DFT results

a Si dangling bond (backed by three Si) near the interface of Al2O3 on Si(001), 0.5 Å into the Si from interface 2, the lower (001) face of Si against Al2O3, total charge 0, reaction: Si-H + HF → Si-F + H2 by r²SCAN + transition-state theory with a kT/h prefactor (remark: one path at one site in one model; not checked against measurements) => decadic logarithm of the forward rate constant in 1/s, corrected for zero-point energy, at 125 °C -2.3, decadic logarithm of the forward rate constant in 1/s, corrected for zero-point energy, at 400 °C 4.1, log10 of the backward rate constant in s⁻¹, including ZPE correction, at 125 °C -10.0, log10 of the backward rate constant in s⁻¹, including ZPE correction, at 400 °C -0.4
H_i near the SiO$_{2}$/Si$_{0.75}$Ge$_{0.25}$(110) interface, Si$_{0.75}$Ge$_{0.25}$ coherently strained to Si, d = 0.4 Å from interface 1 into a-SiO$_{2}$, bonding: 1 Si (q = +1), 1 Si (q = -1) by HSE06 hybrid DFT (remark: one site in one model; a metastable level; its rebonding leaves an atom further out short of a bond; this method missed its lab check; includes rebonding) => vertical charge transition level above the Si$_{0.75}$Ge$_{0.25}$ VBM (charge 0 → -1) 1.01 eV, Franck-Condon shift in the final state of the 0 → -1 charge transition 1.01 eV, offset ΔQ of the potential energy minima in the configuration coordinate diagram, 0/-1 6.9 amu^½ Å
pristine anatase TiO$_{2}$(101), surface Ti atom (bonded to 5 O, and to C of the adsorbate; 0.7 Å below the adsorbate-free surface's top heavy atom; one of 2 alike) beside intact adsorbed MgCp2, coverage 0.86 × 10¹⁴ cm⁻² by r²SCAN ΔSCF on r²SCAN+rVV10 geometries (remark: its lab check passed, but had no case like this; partly dissociated, with a bond stretched by over 18%; its calibration, in a metal, may not carry over; less sure, as electrons probably drifted into a level that the hole pulls down; less sure for a transition metal in a compound) => Ti 2p3/2 core ionization energy (relative to the vacuum level of the surface with no adsorbate, calibrated using one experimental peak) 462.93 eV
molybdenum replacing one silicon atom in the topmost atomic plane of the nickel/silicon-terminated (010) surface of NiSi, axes chosen so that b < a < c by BEEF-vdW on rescaled rev-vdW-DF2 geometries (remark: the same calculation in rev-vdW-DF2 missed its lab check on pure metals) => reaction energy ΔE for host + Mo(s) → Mo-substituted host + Si(s) 2.18 eV, segregation energy relative to the equivalent site 5.0 Å below the surface (negative if this site is favored) -0.61 eV
amorphous Ga-Zn oxide (Ga:Zn = 5:1), O atom (bonded to 2 Ga and 1 Zn; 3.57 Å from the defect) at an O vacancy holding two H (charge +2; as one H on metal and a hydroxyl; the missing O was bonded to 3 Ga; nearest metals Ga at 1.9 Å, Ga at 2.0 Å, Ga at 2.1 Å, Zn at 3.0 Å and Ga at 3.1 Å) by HSE06 on r²SCAN geometries (remark: such values missed their lab check; a learned potential made the glass) => NQCC C_Q for ¹⁷O 5.97 MHz
single Y atom on unsupported 1H-phase MoTe$_{2}$ monolayer with one Mo atom removed by RPBE on r²SCAN+rVV10 geometries (remark: not checked against measurements; a trap on the path costs more to leave; leaving the opening costs more) => activation energy for penetration of the sheet from the site where it lands 0.55 eV
2H-tungsten diselenide (No. 194), Va$_{W}$–P$_{Se}$ complex, 2H polytype, at the measured lattice, charge -1, Cs symmetry, local vibrational mode: the 2nd highest of 2 by RPBE (remark: the ground state's spin is unsure) => harmonic vibrational frequency 315 cm-1
zinc-blende GaAs (F-43m), Ga on As's site, net spin 3 μB at charge +1 and 2 μB at charge 0 by r²SCAN + one-dimensional multiphonon theory with HSE06 coupling (remark: the spin is unsure; one charge would lose its carrier to a band; such values missed their lab check badly, and real capture can be far faster) => σ$_{p}$(T = 300 K) for direct multiphonon capture of a hole at a defect of charge 0 1.5e-16 cm²
bare AlN(10-10), F atom (bonded to C; F-C 1.33 Å) of intact adsorbed octafluorocyclobutane, coverage 1.08 per nm² by r²SCAN ΔSCF on r²SCAN+rVV10 geometries (remark: its lab check passed, but had no case like this; less sure, as electrons probably drifted into a level that the hole pulls down) => F 1s core ionization energy (relative to the vacuum level of the surface with no adsorbate, calibrated using one experimental peak) 694.28 eV
a bilayer of GaSe-type GaInS2 (S-In-Ga-S from the bottom) on ZrS2 sliding from AbC AbbA to AbC BccB stacking, sites lettered from the bottom, anions in capitals, strained to a common lattice by r²SCAN+rVV10 (remark: not checked against measurements) => in-plane lattice constant 3.693 Å, equi-biaxial in-plane strain ε$_{∥}$ in ZrS$_{2}$ 0.45 %, biaxial strain of the GaSe-type GaInS2 (S-In-Ga-S from the bottom) layer -0.44 %, magnitude of the electrostatic potential step across a lone GaSe-type GaInS2 layer on this lattice 0.424 V, change in the potential step ΔV = V(vacuum above) − V(vacuum below) -17.2 mV, 2D ferroelectric polarization (half the magnitude of the out-of-plane dipole change per area on switching) 0.076 pC/m
non-crystalline In-Zn oxide of metal composition In:Zn = 1:1, Zn atom (bonded to 4 O; 3.75 Å from the defect) at interstitial H (charge -1; as H on metal; nearest metals Zn at 1.6 Å, Zn at 1.7 Å, In at 3.3 Å, Zn at 3.5 Å and In at 3.6 Å) by r2SCAN meta-GGA (remark: not checked against measurements; a learned potential made the glass; usually not the lowest form at this charge; without the cell's charged background, about 0.2 eV higher per unit of positive charge; with the core hole its sign may differ) => Zn 1s binding energy shift in the initial-state approximation, relative to the Zn mean in the pristine film -0.07 eV, Zn 1s BE shift (initial state only, same atom, defective minus pristine) -0.01 eV
germanium-I, S$_{Ge}$–C$_{Ge}$ complex, at the measured lattice, charge +1, C3v symmetry, local vibrational mode: the highest of 2, 2-fold degenerate by r2SCAN meta-GGA => harmonic vibrational frequency 621 cm-1, harmonic vibrational frequency (64-site supercell, single k-point) 634 cm-1, harmonic wavenumber ν̃ with the defect's carbon-12 atom replaced by carbon-13 598 cm-1
elementary step Mo(PF$_{3}$)$_{6}$* → Mo(PF$_{3}$)$_{5}$* + PF$_{3}$* on the Si-terminated tetragonal MoSi$_{2}$(112) slab bearing 2.4 H per nm², A = 1.65 nm² by optB88-vdW//rev-vdW-DF2 (remark: the same calculation in rev-vdW-DF2 missed its lab check on clean surfaces' barriers) => E$_{TS}$ − E$_{IS}$, with the adsorbed reactant as initial state 1.20 eV, saddle-point energy with respect to the gaseous reactant 0.42 eV, ΔE$_{a}$,app (covered − clean), with gas-phase reference states -0.09 eV
diffusion of the interstitial N along the coincidence interface of tetragonal MoSi2(110) with N-terminated WC-type TaN(0001), 4:9 coincidence cell, rotation angle 0.1°, TaN strained by 2.8% and 2.5% by RPBE (remark: the same calculation in r2SCAN missed its lab check; an idealized interface; some host atoms leave their sites in the lowest form) => energy of the defect at the boundary minus that of the same defect in bulk MoSi$_{2}$ -3.30 eV
zinc-blende ZnS, interstitial In diffusion, path: the lowest for long-range travel, charge +1 by HSE06 hybrid DFT (remark: a rival form or path lies close; not checked against measurements) => migration volume ΔV$_{m}$ = ∂E$_{m}$/∂P 5.2 Å³, strain derivative of the migration barrier for biaxial strain in the (001) plane (tensile positive), minimum over orientations -27 meV/%, maximum ∂E$_{m}$/∂ε$_{biax}$ over orientations, (001) plane, tensile strain positive -7 meV/%, minimum strain derivative of the migration barrier over orientations, uniaxial stress along [110] (tensile strain positive) -70 meV/%, maximum strain derivative of the migration barrier over orientations, uniaxial stress along [110] (tensile strain positive) 51 meV/%
fcc platinum, P$_{Pt}$ by GGA-PBEsol (remark: this method missed its lab check) => V$_{rel}$ 0.2 Å³, formation energy sensitivity to equibiaxial tensile strain in the (111) plane, ∂E$_{form}$/∂ε -2 meV/%, lowest slope of formation energy vs. tensile strain among defect orientations, uniaxial stress along [100] -30 meV/%, strain sensitivity of the defect formation energy under [100] uniaxial tensile stress, signed maximum over orientations 14 meV/%
adsorbate-free Al(111), O atom (bonded to H and C, and to Al of the surface) of intact adsorbed iPrOH, coverage 0.91 × 10¹⁴ cm⁻² by r²SCAN ΔSCF on r²SCAN+rVV10 geometries (remark: its lab check passed, but had no case like this) => O 1s core-level binding energy relative to E$_{F}$ (calibrated against one experimental peak) 534.07 eV
copper (No. 225), germanium impurity atom on the (100) facet, unreconstructed vicinal (9 $\bar{1}$ 1) surface, steps along [011], terrace width 11.4 Å, one Ge per 7.6 Å of step length, Ge substituting for a step-edge Cu atom by GGA-PBEsol (remark: converged only to about 0.04 eV) => ΔΦ relative to the clean surface 0.06 eV
zirconium diboride (No. 191), K dissolved, rich limits from the elemental reference phases or the onset of spontaneous vacancy formation, neglecting secondary compound phases by optB86b-vdW on r²SCAN geometries (remark: the same calculation in r2SCAN missed its lab check; may not be converged with the cell's size; this route is in doubt) => activation energy for Zr-vacancy-mediated diffusion at equilibrium under Zr-rich conditions, referenced to the most stable site 10.66 eV, activation energy for Zr-vacancy-mediated diffusion at equilibrium under B-rich conditions, referenced to the most stable site 7.50 eV
heavily cadmium-doped 3C-SiC (F-43m, doping concentration 1.5×10²¹ cm⁻³, 3.12% C-site substitution), periodically repeated neutral dopants, lattice constants fixed at the undoped r2SCAN values, no SOC by TASK on r²SCAN geometries (remark: not checked against measurements; its carriers are neither clearly free nor bound) => host-core-aligned shift of the valence band maximum (VBM) with doping -0.265 eV, valence-band-edge spectral weight after doping 82 %, fraction of the valence band edge state on cadmium 1.2 %, VBM exchange splitting ΔE$_{ex}$ (minority − majority) 0.055 eV
SiO2 (P3121), cleavage on the (01-12) plane, α-quartz structure, cut between atomic planes 0.23 Å apart, with O outermost on one side and Si on the other by HSE06 on r²SCAN geometries (remark: not checked against measurements; a lower magnetic state may have been missed; may depend on the slab's thickness; the slab may have begun to change phase, so it may depend on the thickness; the clean faces are a reconstruction, which may need heat to form; the indices depend on the axes' setting, which may be turned 180° about c from the usual one) => relaxed W$_{sep}$ (1×1 cell, total for the two surfaces) 2.57 J/m²
V_O+2H near the interface of a-SiO$_{2}$ on a-InGaZnO$_{4}$ (model 2), d$_{int}$ = 3.2 Å (in a-InGaZnO$_{4}$, from interface #1) by HSE06 hybrid DFT (remark: one site in one model; the defect moves or rebonds away from this site; a lower state of another sort isn't counted; an unsure charge correction; a lower structure may be missing; the passivant doesn't stay bonded at the defect; not checked against measurements) => binding energy of 2 H relative to free atoms (positive = bound), with the Fermi level at the valence band maximum of amorphous InGaZnO$_{4}$ 10.46 eV, energy required to remove 2 H as free atoms, with E$_{F}$ at the mid-gap of amorphous InGaZnO$_{4}$ 7.83 eV
reaction Rh(CH2CHCHCH2)(Cp)* → Rh(cyclo[CCHCHCHCH])(CH2CHCHCH2)* + H* on Rh(111) precovered with 5.7 NH per nm², A = 1.57 nm² by r²SCAN+rVV10//rev-vdW-DF2 (remark: the same calculation in rev-vdW-DF2 missed its lab check on clean surfaces' barriers; an adsorbate's ring lies on the surface, and has nearly left its metal; an adsorbed state may be short-lived; the slab's lower magnetic state isn't used) => E$_{TS}$ − E$_{IS}$, with the adsorbed reactant as initial state 0.40 eV
short-circuited ZrN(111)/wz-Al$_{0.75}$Y$_{0.25}$N(0001)/ZrN(111) heterostructure with each electrode terminated by its N plane, 8 cation planes, ordered alloy, rarer cation in zigzag chains, ZrN (rock salt) strained to fit, one domain, plane index increasing along P from the interface it points away from by r²SCAN+rVV10 (remark: not checked against measurements; an electrode reconstructed; an interface reacted) => mean QTAIM charge of the cations in cation plane 1 2.32 e, mean QTAIM charge of the cations in cation plane 2 2.29 e, mean QTAIM charge of the cations in cation plane 3 2.28 e, mean QTAIM charge of the cations in cation plane 4 2.28 e, mean QTAIM charge of the cations in cation plane 5 2.28 e, mean QTAIM charge of the cations in cation plane 6 2.28 e